First-principles data

Q: What does DFT-PBEsol give for cubic CeO₂ (No. 225) (fluorite phase, (111)[11-2] shear deformation with the remaining strain components free to relax) (remark: the same calculation in r2SCAN missed its lab check; in r2SCAN an instability sets in before the peak)?
A: The τ_ideal (true shear stress, first peak) is 16.8 GPa.

Task: estimate the rev-vdW-DF2 result for splitting of MoO₂(C₂H₅)Cl* into co-products MoO₂Cl* and C₂H₅* on the (110) face of molybdenum (remark: this method missed its lab check; the barrier may be too low, as DFT didn't follow the whole path; an earlier saddle may be higher).
Answer: energy barrier for the surface reaction from the adsorbed initial state 0.36 eV

Q: What does LAK on r2SCAN geometries give for an O atom (neighbours Ga at 1.91 Å (which has 4 O), Zn at 2.10 Å (4 O), In at 2.17 Å (4 O), Zn at 2.19 Å (4 O); 2.59 Å from the defect) at interstitial H (charge 0; as H on metal; nearest metals Zn at 1.8 Å, Zn at 2.7 Å, Ga at 3.0 Å, Ga at 3.3 Å and Ga at 3.3 Å) in a-InGaZnO₄ (remark: a learned potential made the glass; this form is never the stable one in HSE06)?
A: The N_s↑ − N_s↓ in the atom's PAW sphere is 0.004 electrons and the on-site p spin magnetisation within the PAW radius is 0.059 electrons.

Task: estimate the rev-vdW-DF2 result for Ni(acac)2 adsorbed on Ni/Si-terminated NiSi(111) precovered with 2.6 H per nm² (1.54 nm² cell, acac: acetylacetonate) (remark: this method missed its lab check on clean surfaces).
Answer: E_ad (negative = bound) -2.00 eV

Q: What does PBEsol ΔSCF on r2SCAN+rVV10 geometries give for a C atom (bonded to 3 H and C) of intact adsorbed BuOH on dehydrated amorphous SiO₂ surface exposing strained silicon atoms and bearing 1.4 free OH groups per square nanometer (surface concentration Γ = 0.69 nm⁻²) (remark: not checked against measurements; one small patch, and a learned potential made the glass; the surface is metastable, as it has a lower form)?
A: The core-level C 1s binding-energy shift (relative to C bonded to 3 H and C in gaseous BuOH) is 0.05 eV.

Task: estimate the optB88-vdW//rev-vdW-DF2 result for Mo(cyclo[CCHCHCHCHCH]) adsorbed on Si-terminated hexagonal MoSi2(10-11) (remark: the same calculation in rev-vdW-DF2 missed its lab check).
Answer: formation energy w.r.t. Mo(s) + CH₄(g) + H₂(g) 5.80 eV

Q: What does rev-vdW-DF2 give for the detachment of the N,N'-dimethylacetamidinate ligand from Al(Me-amd)I* to form AlI* + Me-amd* on CoAl(110) with a mixed Al–Co top layer (Me-amd: N,N'-dimethylacetamidinate) (remark: the barrier may be far too high, as the path may not begin at the reactant's lowest pose)?
A: The stretched Al-N bond length in the TS geometry (bond breaking) is 2.70 angstrom, the ν_imag of the transition state (magnitude, slab frozen) is 53 cm-1, the net adsorbate charge at the transition state from Bader analysis is 0.01 e and the zero-point energy contribution to the forward activation barrier is 0.01 eV.

Q: What does ωB97X-D3(BJ) give for gaseous RuOBr4⁺ (doublet, rearranged, cation of: tetrabromooxoruthenium)?
A: The Hirshfeld partial charge on ruthenium is 0.61 e, the Hirshfeld partial charge on oxygen is -0.13 e, the least positive Hirshfeld charge at a single Br center is -0.01 e, the maximum Br partial atomic charge (Hirshfeld) is 0.29 e, the Ru Hirshfeld spin population is 0.57 and the O Hirshfeld spin population is 0.17.

Task: estimate the ωB97M-V//r2SCAN+rVV10 result for the reaction Hf* + F* + C2H6(g) → Hf(C2H5)* + HF(g) at a top Hf atom (originally bonded to already come out onto the surface, 6.3 Å from its site, and has 6 F) on m-HfO₂(-111) fluorinated to 18.3 F per nm² (reconstructed surface, 1.31 nm² cell) (remark: not checked against measurements; the surface has many rebuilt forms, and lower ones may exist; the surface is metastable, as it has a lower form).
Answer: energy change on ligand uptake 2.32 eV

Q: What does PBE0-D3(BJ)//ωB97X-D3(BJ) give for the gas-phase dissociation IrOF2 → IrF2 + O (remark: not checked against measurements; includes a large, rough spin-orbit shift)?
A: The 0 K bond dissociation energy is 4.11 eV.

Task: estimate the HISS result for the N_O defect in a-In-Ga-Zn-O with a cation ratio of In:Ga:Zn = 1:1:4 (at an O site with original Zn–O bond lengths of 1.99, 2.03, 2.04 and 2.09 Å) (remark: a learned potential made the glass; not checked against measurements, and a related check on crystals missed; a single hole may be bound too weakly; one site in one model).
Answer: effective Hubbard correlation energy U of the defect 0.04 eV

Task: estimate the r2SCAN+rVV10 result for the reaction Si-H + HBr → Si-Br + H2 of one molecule with one Si-H bond in hydrogenated amorphous silicon nitride (a-SiN:H, 20 at.% H, Si₄₄N₆₂H₂₆ supercell) (scissile bond 1.48 Å, one site picked for a low-lying TS, Si reaction center bound to H (1.48 Å), N (1.72 Å), N (1.73 Å) and N (1.75 Å), departing H bound to 1 Si) (remark: the glass is a bond-switching model).
Answer: ZPE correction to the energy of the reactant complex (relative to the isolated molecule and pristine glass) 0.05 eV, ZPE correction to the barrier measured from the separated reactants (free gas and empty glass) -0.01 eV and zero-point contribution to the reaction energy (referenced to the isolated molecule and the empty glass, by-product in the gas phase) -0.10 eV

Q: What does r2SCAN + harmonic transition-state theory give for a Si dangling bond (backed by three Si, a centre of the Pb family) near the interface of Si₂N₂O/Si(001) interface (0.8 Å into the Si from interface 1, total charge +1, reaction: Si-H → bare Si + H in a nearby bond) (remark: one path at one site in one model; only H's modes are counted; no tunnelling; the same calculation in HSE06 missed its lab check)?
A: The k_r,H/k_r,D at 125 °C is 1.7 and the k_r,H/k_r,D at 400 °C is 1.5.

Q: What does transition-state theory on r2SCAN+rVV10 give for the reaction Ga(CH3)2* → GaCH3* + CH3* (decomposition of an adsorbed fragment; the group's CH3 moves to a surface Si atom that is three or more bonds from its site, and its Ga atom bonds to a surface Si atom that is two bonds from its site) at the two atoms of one dimer (Si-Ga(CH3)2 and Si-CH3) on otherwise bare Si(001)-(2×1) (2.36 nm² surface cell) (remark: this method missed its lab check on barriers; a state with two lone dangling bonds may have a lower, spin-polarized form)?
A: The log10(k/s⁻¹) at 400 °C is 10.2, the log10(k/s⁻¹) at 600 °C is 10.5, the log10(k/s⁻¹) at 800 °C is 10.8 and the log10(k/s⁻¹) at 1000 °C is 10.9.

Q: What does r2SCAN+rVV10 give for a 3-atom Cu cluster on Ir(111) (lowest form found, unreacted with the surface) (remark: this method missed its lab check)?
A: The binding energy per atom relative to isolated adatoms (positive = bound) is 0.20 eV, the E_detach (one atom to an isolated adatom) is 0.44 eV, the formation energy per atom with respect to bulk metal is 0.28 eV and the average binding energy per atom of the supported cluster, free-atom reference (positive = bound) is 3.86 eV.

Q: What does hybrid DFT (HSE06) give for fluorine substituting for nitrogen in orthorhombic Ta₃N₅ (No. 63) (8f position, 3-fold Ta coordination at mean distance 2.01 Å, μ_i set to the elemental phases) (remark: not checked against measurements)?
A: The formation energy with the Fermi level at midgap is -4.14 eV, the defect charge state q (E_F at midgap) is 2 e and the formation energy in the +2 charge state with the Fermi level at the valence band maximum is -6.41 eV.